DFT results

At the r2SCAN on r2SCAN+rVV10 geometries level, the reaction Ti-O + HF → Ti-F + H-O of one molecule with one Ti-O bond in amorphous SrTiO3 (at one 1.8 Å bond picked for a low transition state, with the attacked Ti bonded to 5 O, and the leaving O to 1 Ti and 3 Sr at angles of 100°, 100° and 106° to the bond) (remark: the same calculation in r2SCAN+rVV10 missed its lab check on reaction energies; a learned potential made the glass; other bonds change too; the search is unsure in glasses with a metal; the molecule falls apart with no barrier; the attacked bond doesn't fully break) shows an overall reaction energy from the free gas molecule and guest-free glass to the product (negative if downhill) of -1.55 eV. According to HISS, a pair made of a silicon-for-aluminum substitution and a vacant nitrogen site in AlN (net magnetization 1 μB (q = +1), 0 μB (q = 0)) has a mass-weighted atomic displacement between the relaxed +1 and 0 charge states of 1.40 amu^½ Å and a max. atomic displacement, +1/0 of 0.12 angstrom. At the LAK on r2SCAN geometries level, monoclinic Ga₂O₃ (β phase, C2/m) with a substitutional Ce density of 6.3×10²⁰/cm³ (1.67% of the Ga lattice sites) (r2SCAN cell dimensions of the dopant-free crystal, periodic neutral dopants on 6-coordinate sites with O ligands, spin-orbit effects excluded) (remark: not checked against measurements; dopant states pin the Fermi level, so the carrier count is an estimate) shows a mean energy of the second-lowest majority-spin Ce f level in the conduction band (above the valence band edge) of 5.23 eV, a bottom of the second-lowest majority-spin Ce f level in the conduction band (above the valence band edge) of 5.04 eV, a top of the second-lowest majority-spin Ce f level in the conduction band (above the valence band edge) of 5.34 eV, a filling of the second-lowest majority-spin Ce f level in the conduction band of 0.0 % and a share on Ce of the second-lowest majority-spin Ce f level in the conduction band of 82 %. According to r2SCAN on r2SCAN+rVV10 geometries, an O atom (bonded to H and C; donating an H bond to O) of intact adsorbed HCOOH on clean wurtzite ZnO(101̄0) (coverage = 0.75/nm2) (remark: at best metastable, as a reacted form is lower) has a Bader effective charge of oxygen in the ground state of -1.18 e, a QTAIM charge of O in the presence of the core hole, including the hole's charge of -0.93 e and a gain in QTAIM electron population of the adsorbate due to the core hole (exaggerates the charge transfer) of 0.32. At the HISS level, Lu on Hf's site next to Lu on Hf's site in monoclinic HfO2 (space group P21/c) (net spin 1 μB at charge +1 and 0 μB at charge 0) (remark: the host itself traps this carrier about as well; this method missed its lab check) shows a (1+/0) donor level above the valence band of 0.99 eV and a (1+/0) donor level below the conduction band of 5.59 eV. According to DFT (r2SCAN), fluorine incorporated in place of oxygen in an amorphous oxide of In, Ga and Zn in the atomic ratio 1:1:2 (remark: a learned potential made the glass; not checked against measurements) has a standard deviation across sites of the reaction energy ΔE for V_O (q = 0) + ½F₂ → filled vacancy (q = +1) at EF = E_CBM of 0.31 eV. At the HSE06 on r2SCAN geometries level, an O atom (bonded to 4 In; 3.56 Å from the defect) at an O vacancy holding two H (charge +2; as one H on metal and a hydroxyl; the missing O was bonded to 3 In; nearest metals In at 1.9 Å, In at 2.2 Å, In at 2.7 Å, In at 3.1 Å and In at 3.3 Å) in amorphous InZnO_x (In/Zn = 5/1) (remark: such values missed their lab check; a learned potential made the glass) shows a nuclear quadrupole coupling constant C_Q of ¹⁷O of 1.84 MHz. At the DFT (PBEsol) level, the hcp Ru(0001) / 4 atomic planes of hcp Ti(0001) / CsCl-type RuAl(110) junction (stacking sequence from the bottom, 12:10:6 surface-cell match, coherency strain at most 3.7%, relative azimuthal rotation of close-packed rows between neighbours 27° then 21°) (remark: the same calculation in r2SCAN missed its lab check; an idealized interface) shows a work of adhesion (between the lower Ru and the Ti) of 5.37 J/m² and an adhesion energy Wad between the Ti film and the top RuAl of 4.74 J/m².